Crystal  Space group  Case  Theory  Remark  Result
amorphous In-Ga-Zn oxide (In:Ga:Zn = 1:2:1)  -  Ga atom (bonded to 5 O; 3.65 Å from the defect) at an O vacancy (charge +2; the missing O was bonded to 2 Ga and 1 Zn; nearest metals Zn at 2.1 Å, Ga at 2.3 Å, Ga at 2.9 Å, Ga at 3.0 Å and Zn at 3.7 Å)  LAK on r2SCAN geometries  such values missed their lab check; a learned potential made the glass  quadrupole coupling C_Q of ⁷¹Ga 13.0 MHz
aqueous Si-O bond cleavage of SiF3-OAl(OH)3⁻ (Al silicate cluster model) by H3PO4  -  microsolvated by 3 extra waters, 1 mol/L etchant, associative route  r2SCAN-D4/SMD//B3LYP-D4  this method missed its lab check; includes the metal's uptake of water; the metal may hold too few waters; forms with a further bridge, which can be much lower, were left out  Gibbs energy of the fourth transition state relative to the separated reactants (H transfer, 25 °C) -9.9 kJ/mol; Gibbs energy of the fourth intermediate relative to the separated reactants (adduct, 25 °C) -11.3 kJ/mol; Gibbs energy of the fifth transition state relative to the separated reactants (Si-O breaks, 25 °C) 19.9 kJ/mol; Gibbs energy of the product complex relative to the separated reactants (25 °C) -13.4 kJ/mol
cubic diamond (carbon)  -  tungsten substitutional, charge +1, spin 1/2, about D2d symmetry, nucleus: C with 4 C at 1.52 to 1.54 Å, 5.06 Å from the atom with the most spin, mean of 8 alike  DD-PBE0 on HSE06 geometries  -  isotropic ¹³C hyperfine coupling a 1.43 MHz; axial ¹³C hyperfine coupling b (A∥ = a + 2b) 0.17 MHz; net spin on the atom (in its Voronoi cell) 0.001 electrons
Nb4N3  I4/mmm  scandium at the niobium position, energetically preferred site among the inequivalent ones  r2SCAN  -  Bader charge of Sc 1.69 e; magnetic moment of Sc 0 μB; relaxation volume 1.2 Å³; shortest Sc-N distance 2.16 Å
amorphous Ga2O3  -  O atom (bonded to 3 Ga; to 4 Ga without the defect; 3.62 Å from the defect) at an O vacancy (charge +2; the missing O was bonded to 2 Ga; nearest metals Ga at 2.5 Å, Ga at 2.9 Å, Ga at 3.2 Å, Ga at 3.4 Å and Ga at 3.6 Å)  r2SCAN  not checked against measurements; a learned potential made the glass; includes a lasting rearrangement of the glass; without the cell's charged background, about 0.2 eV higher per unit of positive charge; with the core hole its sign may differ  initial-state O 1s binding-energy shift (relative to its element's mean in the defect-free film) -0.57 eV; initial-state O 1s binding-energy shift (relative to the same atom without the defect) -0.32 eV
HZO (HfZrO4)  Pc  silicon at the hafnium position, total magnetic moment 1 μB for q = +1 and 0 μB for q = 0  DD-r2SCAN  it has rearranged away from the named sites; from an extrapolated curve; such values missed their lab check  relaxation energy (charge +1, from the geometry of charge 0) 1.45 eV; Huang Rhys factor (charge +1, from the geometry of charge 0) 43
initially bare tetragonal SrTiO3(001), SrO-ended, after replacing 5.0 O per nm² by 2 Cl each  -  removal of one surface atom as SrCl2(g), 1.21 nm² cell  HSE06//r2SCAN+rVV10  not checked against measurements; a rebuilt layer, which a real surface needn't reach; an upper bound  removal energy (at the easiest site found, with any ligands taken from the surface) 2.54 eV
otherwise clean AlN(10-10)  -  reaction GaCl2* → GaCl* + Cl* (decomposition of an adsorbed fragment; the group's Cl moves to a surface Al atom that is three or more bonds from its site, and its Ga atom bonds to a surface N atom that is two bonds from its site) at two bonded surface atoms (Al-H and N-GaCl2), 1.23 nm² cell  RPBE//r2SCAN+rVV10  r2SCAN+rVV10 missed its lab check on barriers; the surface rearranged as it relaxed  activation barrier (from the start of the path) 0.09 eV; reverse barrier 0.01 eV
the reaction CH3N(CH3)CH2CH* → CH3N(CH3)CHCH* + H* on Co/Si-terminated CoSi2(110)  -  -  harmonic transition-state theory on r2SCAN+rVV10//rev-vdW-DF2  the same calculation in rev-vdW-DF2 missed its lab check on barriers  log10 of the forward rate constant in s⁻¹ (200 °C) 8.0; log10 of the forward rate constant in s⁻¹ (300 °C) 9.0; log10 of the forward rate constant in s⁻¹ (400 °C) 9.6; log10 of the backward rate constant in s⁻¹ (300 °C, per site at unit coverages) 7.2
amorphous InGaZnO_x (In/Ga/Zn molar ratio 1/4/1)  -  O atom (bonded to 1 In and 2 Ga; 2.62 Å from the defect) at interstitial H (charge +1; as a hydroxyl; nearest metals Ga at 2.5 Å, Ga at 2.5 Å, Ga at 2.8 Å, Ga at 2.8 Å and In at 3.0 Å)  r2SCAN  not checked against measurements; a learned potential made the glass; without the cell's charged background, about 0.2 eV higher per unit of positive charge; with the core hole its sign may differ  initial-state O 1s binding-energy shift (relative to its element's mean in the defect-free film) -0.66 eV; initial-state O 1s binding-energy shift (relative to the same atom without the defect) 0.04 eV
monoclinic hafnium oxide  -  calcium at the hafnium position paired with an oxygen monovacancy, O site surrounded by 3 Hf atoms averaging 2.08 Å away, m_tot(q = +2) = 0 μB, m_tot(q = +1) = 1 μB, q = +2 not in its ground-state configuration  HISS  may be a broken-symmetry spin state; one charge is never the lowest (negative U); the host itself traps this carrier about as well; this method missed its lab check  transition level above valence band (+2/+1) 0.77 eV; transition level below conduction band (+2/+1) 5.81 eV
amorphous gallium-zinc oxide (1:1 Ga:Zn)  -  O atom (bonded to 2 Ga and 2 Zn; 3.91 Å from the defect) at interstitial H (charge -1; as a hydroxyl; nearest metals Zn at 2.3 Å, Zn at 2.5 Å, Zn at 2.6 Å, Zn at 2.6 Å and Ga at 2.8 Å)  LAK on r2SCAN geometries  such values missed their lab check; a learned potential made the glass; metals trap two of the electrons  quadrupole coupling C_Q of ¹⁷O 3.61 MHz
amorphous InGaZnO_x (In/Ga/Zn molar ratio 1/1/4)  -  O atom (neighbours Zn at 1.93 Å (which has 4 O), Zn at 1.98 Å (5 O), Zn at 1.99 Å (4 O), Zn at 2.10 Å (5 O)), undefected host, quenched structure no. 5, broadening width 1 eV, energies corrected to reproduce the experimental peak in ZnO  LAK with a full core hole on r2SCAN geometries  not checked against measurements; a learned potential made the glass  peak cross-section of the O K-edge absorption (1st of 2 peaks) 1.22 Mb; peak cross-section of the O K-edge absorption (2nd of 2 peaks) 0.80 Mb
vapor-phase conversion of RhF6 to Rh(CH3CH(CH3)O)F5 by protonolysis with CH3CH(CH3)OH (byproduct HF)  -  -  ωB97M-V//ωB97X-D3(BJ)  -  Eckart tunneling factor at the highest transition state (100 °C, quartet path) 1; Eckart tunneling factor at the highest transition state (200 °C, quartet path) 1; Eckart tunneling factor at the highest transition state (300 °C, quartet path) 1; Eckart tunneling factor at the highest transition state (400 °C, quartet path) 1
zincblende aluminum arsenide  -  diffusion of interstitial indium, path: the lowest for long-range travel, charge +3  HSE06  a rival form or path lies close; not checked against measurements  migration volume (positive if pressure raises the barrier) -1.9 Å³; slope of the migration barrier with tensile biaxial strain in the (001) plane (minimum over orientations) 8 meV/%; slope of the migration barrier with tensile biaxial strain in the (001) plane (maximum over orientations) 12 meV/%; slope of the migration barrier with tensile strain under uniaxial stress along [110] (minimum over orientations) -31 meV/%; slope of the migration barrier with tensile strain under uniaxial stress along [110] (maximum over orientations) 43 meV/%
beta-Si3N4 (0001) surface, 6.0 NH2/nm² + 6.0 NH/nm²  -  reaction N-SiH(NMe2)2* + NH2 → N-SiH(NH2)(NMe2)* + NMe2 (ligand's substitution by a radical; following N-H* + SiH(NMe2)3 → N-SiH(NMe2)2* + HNMe2; the grafted Si is bonded to one NH of the surface), periodic surface cell, 1.50 nm²  r2SCAN+rVV10  -  zero-point correction to the transition-state energy (relative to the separated reactants) 0.13 eV; zero-point correction to the reaction energy (from the separated reactants to the separated products) 0.05 eV
o-Hf0.5Zr0.5O2 (Pca2_1) anion-doped with Se on 3.12% of the anion sublattice  -  stress-free boundary conditions, one quasirandom Hf16Zr16O62Se2 simulation cell, whole-cell polarization switching that swaps polar and spacer layers  r2SCAN+rVV10  -  volume per cation site (at the transition state) 36.84 Å³; calculated band gap (at the transition state) 2.68 eV
B diffusion along the coincidence interface of Mo(110) with Si-terminated 3C-SiC(111)  -  6:5 coincidence cell, rotation angle 19.5°, SiC strained by 2.3% and 0.2%  r2SCAN  this method missed its lab check; an idealized interface; some host atoms leave their sites in the lowest form  activation energy including any defect formation (along [-111]) 1.11 eV; activation energy including any defect formation (along [1-12]) 1.88 eV; activation energy in the easiest direction minus the bulk's -0.17 eV; activation energy in the easiest direction minus the bulk's, plus the segregation energy -2.30 eV
bare rutile SnO2(110)  -  ordered monolayer of the sulfonic acid C6H6O3S (R-SO3H → RSO3* + H*, R = phenyl, H* on a surface anion), 4.66 molecules per nm², 2 per cell  r2SCAN+rVV10 on rev-vdW-DF2 geometries  not checked against measurements; sensitive to the slab's thickness; not every molecule is bonded to the surface  reaction energy per molecule (from the uncoated surface and the gas, negative if favourable) -2.55 eV
amorphous InGaZnO4 surface model (OH coverage = 6.9 nm⁻²)  -  band of the bend of OH bonded to Ga and In (the higher in wavenumber of 2 such; one mode per cell) at the reacting site before the step O-H* + Si(OEt)4 → O-Si(OEt)3* + EtOH, supercell cross-section 1.2 nm²  rev-vdW-DF2  not checked against measurements; one small patch, and a learned potential made the glass  infrared intensity (per cell, field normal to the surface) 6.1 km/mol
fluorinated wurtzite ZnO(10-10), with 11.9 F per nm²  -  ligand transfer F* + SiHCl3 → Cl* + SiHFCl2, which hands Cl to a top Zn atom (originally bonded to 4 F and 1 O), 1.34 nm² cell  r2SCAN+rVV10  not checked against measurements; the ligand ends on another atom; the surface is metastable, as it has a lower form  reaction energy (from the most strongly bound state found to the separated products) 0.58 eV
surface decomposition of AlHCl2* to AlCl2* + H* on the Al termination of Ni2Al3(10-11)  -  -  rev-vdW-DF2  this method puts whole depositions too far uphill  reaction energy (each species adsorbed separately) 0.23 eV
reaction AlCpCl2* → AlCl2* + (Cp)* on Al/Cu-terminated θ-CuAl2(101)  -  -  r2SCAN+rVV10//rev-vdW-DF2  the same calculation in rev-vdW-DF2 missed its lab check  activation barrier from the adsorbed reactant 0.46 eV; energy of the transition state relative to the gas-phase reactant -1.34 eV
inward transport of B at the Si-terminated C49-TiSi2(021) surface  -  axes a < c < b, 1.2 B atoms/nm², from its most stable site on the surface to that up to 2.37 Å deep  rev-vdW-DF2  not checked against measurements; the real surface would probably be partly covered by its own adatoms; the saddle leads to a state with a displaced host atom  overall barrier (without zero-point energy) 1.43 eV; zero-point correction to the barrier -0.04 eV; rate prefactor (300 °C) 7.5e+12 s⁻¹
iron cluster (n = 6) on a bare GaAs(110) substrate  -  most favorable adsorption geometry found, cluster unreacted with the surface  r2SCAN+rVV10  this method missed its lab check; includes a change of depth between the clusters; a larger cell may hold a lower, longer shape; rests on an intact structure that is metastable against reacting with the surface  energy to split into adsorbed clusters of 4 and 2 atoms 0.79 eV
orthorhombic antimony selenide  -  interstitial nickel atom  r2SCAN+rVV10  a lower state may be missing  unpaired electrons (charge +2) 0.0; unpaired electrons (charge +1) 1; unpaired electrons (charge 0) 0.0; local moment on the Ni atom (charge +1, in its PAW sphere) 0.65 μB
NbSi2  P6222  free-standing 1.32 nm thick (0001) film, 6 atomic layers  RPBE on rescaled r2SCAN geometries  not checked against measurements  excess energy over the bulk crystal (0 K) 0.296 eV/atom; excess energy per nominal surface area (0 K) 2.10 J/m²
CH4 adsorbed on hydroxylated monoclinic ZrO2(001), with 7.5 bridging OH per nm²  -  coverage 0.93 per nm², intact  RPBE-D3//r2SCAN+rVV10  not checked against measurements  adsorption energy (negative if bound) -0.25 eV
hexagonal molybdenum ditelluride  -  interstitial chromium atom  r2SCAN+rVV10 with HSE06 band edges  a lower state may be missing; a further charge may be stable  highest stable charge 2 e; lowest stable charge -1 e
amorphous In-Ga oxide (In:Ga = 1:1)  -  O atom (bonded to 2 In and 2 Ga at 1.97 to 2.28 Å), defect-free, quenched sample 7  r2SCAN with semicore states  such values missed their lab check; a learned potential made the glass  quadrupole coupling C_Q of ¹⁷O -3.56 MHz
molybdenum phosphide (MoP)  P-6m2  Au impurity, rich limits from the elemental reference phases or the onset of spontaneous vacancy formation, neglecting secondary compound phases  optB86b-vdW on r2SCAN geometries  the same calculation in r2SCAN missed its lab check; this route is in doubt  equilibrium activation energy of diffusion by Mo vacancies, from its most stable site (Mo-rich) 7.29 eV; equilibrium activation energy of diffusion by Mo vacancies, from its most stable site (P-rich) 4.45 eV
SiHI3 surface species on tetragonal MoSi2(110) with Mo and Si in the outermost layer  -  -  detailed balance with unit sticking on optB88-vdW//rev-vdW-DF2  the same calculation in rev-vdW-DF2 missed its lab check on binding energies; some starts fell apart, so it may be short-lived  log10 of the desorption rate constant in s⁻¹ (200 °C) -14.5; log10 of the desorption rate constant in s⁻¹ (300 °C) -8.9; log10 of the desorption rate constant in s⁻¹ (400 °C) -5.1